First-principles data

DFT (r2SCAN) predicts that Mg2NbO3 (space group C2/m) has a mean distance from the Nb site to its 6 nearest neighbours of 2.245 Å.

DFT (PBEsol) gives NbSb4 (space group C2/c) a mean distance from the Nb site to its 6 nearest neighbours of 2.768 Å.

DFT (r2SCAN) gives Ca2AlGaNb2O10 (space group C2) a mean distance from the Nb site to its 6 nearest neighbours of 1.980 Å.

r2SCAN+D3(BJ) gives ordered HfTa0.5Nb0.5S2Se2 (space group C2/m) a mean distance from the Nb site to its 6 nearest neighbours of 2.537 Å.